DFT results

[DFT-PBE] hexagonal CdGeAs4P2 [No. 187], 12 GPa: calculated bandgap = 0.00 eV
[PBE0] Ba2SnTiO6 [Fm-3m], +2% biaxial strain in the (001) plane, other dimensions held: calculated bandgap = 4.49 eV
[LAK] orthorhombic SrCdSn2 [No. 38], using the CaCdSn2 cell parameters: calculated bandgap = 0.00 eV
[DFT-PBE] tetragonal Fe3Co3Ga2C [No. 99], +1% biaxial strain parallel to (001): calculated bandgap = 0.00 eV